DFT results

formula & space group & case & method & remark & result \\
\hline
nickel monoaluminide & Pm$\bar{3}$m & slip by 1/2[11$\bar{1}$] on the (112) plane & PBEsol on r²SCAN geometries & not checked against measurements & unstable stacking fault energy (relaxed only along the normal) 921 mJ/m²; fault energy after the whole slip (relaxed only along the normal) 956 mJ/m² \\
InAs & F-43m & slip by 1/2[1-10] on (111), in the shuffle set, under 2% tensile biaxial strain in the plane & PBEsol on r²SCAN geometries & not checked against measurements & unstable stacking fault energy (relaxed only along the normal) 788 mJ/m² \\
gallium arsenide & F$\bar{4}$3m & slip by 1/2[1$\bar{1}$0] on the (111) plane, shuffle-set slip, in-plane biaxial strain of +2% (positive = tensile) & HSE06 on r²SCAN geometries & not checked against measurements; the cell has little or no gap & unstable stacking fault energy (also relaxed sideways) 1280 mJ/m² \\
Cu & Fm-3m & slip by 1/2[110] on (001) & LDA on r²SCAN geometries & not checked against measurements & unstable stacking fault energy (relaxed only along the normal) 925 mJ/m² \\
SiC & F-43m & slip by 1/2[1-10] on (111), in the shuffle set, under 3% tensile strain along the plane's normal, counting the work against that constant stress & r2SCAN & not checked against measurements & unstable stacking fault energy (also relaxed sideways) 3682 mJ/m²; fraction of the slip at the energy's maximum (also relaxed sideways) 0.5 \\
rhodium silicide & P2$_{1}$3 & glide by [100] on the (001) slip plane, d = 1.43 Å between the atomic planes on either side of the cut & r2SCAN & not checked against measurements & unstable stacking fault energy (relaxed only along the normal) 1724 mJ/m²; fraction of the slip at the energy's maximum (relaxed only along the normal) 0.31; greatest restoring stress (relaxed only along the normal) 21.12 GPa \\
hafnium & P6$_{3}$/mmc & slip by 1/3[$\bar{1}$2$\bar{1}$0] on the (10$\bar{1}$0) plane, 2% in-plane biaxial compression & LDA on r²SCAN geometries & not checked against measurements & unstable stacking fault energy (relaxed only along the normal) 200 mJ/m² \\
Cu3Au & Pm-3m & slip by 1/6[11-2] on (111), between atomic planes 2.22 Å apart, under 3% tensile strain along the plane's normal, counting the work against that constant stress & r2SCAN & not checked against measurements & unstable stacking fault energy (relaxed only along the normal) 152 mJ/m²; fraction of the slip at the energy's maximum (relaxed only along the normal) 0.63; greatest restoring stress (relaxed only along the normal) 2.45 GPa; fault energy after the whole slip (relaxed only along the normal) 141 mJ/m² \\
NiSi2 & Fm-3m & slip by 1/2[110] on (001), between atomic planes 1.35 Å apart & LDA on r²SCAN geometries & not checked against measurements & unstable stacking fault energy (relaxed only along the normal) 1952 mJ/m² \\
zinc sulfide & F$\bar{4}$3m & slip by 1/2[1$\bar{1}$0] on the (111) plane, shuffle-type slip, 10×10²⁰ e⁻/cm³ of free carriers & r2SCAN & not checked against measurements & unstable stacking fault energy (relaxed only along the normal) 820 mJ/m²; fraction of the slip at the energy's maximum (relaxed only along the normal) 0.5; greatest restoring stress (relaxed only along the normal) 7.06 GPa \\
gallium phosphide & P6$_{3}$mc & slip by 1/3[1$\bar{1}$00] on the (0001) plane, glide-set slip & r2SCAN & not checked against measurements & unstable stacking fault energy (relaxed only along the normal) 1414 mJ/m²; fraction of the slip at the energy's maximum (relaxed only along the normal) 0.5; greatest restoring stress (relaxed only along the normal) 21.09 GPa; fault energy after the whole slip (relaxed only along the normal) -34.7 mJ/m² \\
gallium nitride & P6$_{3}$mc & glide by [0001] on the (10$\bar{1}$0) slip plane, d = 1.84 Å between the atomic planes on either side of the cut & PBEsol on r²SCAN geometries & not checked against measurements; a relaxation didn't converge; the crystal came apart on this path, so it's no barrier to slip & unstable stacking fault energy (relaxed only along the normal) 4166 mJ/m² \\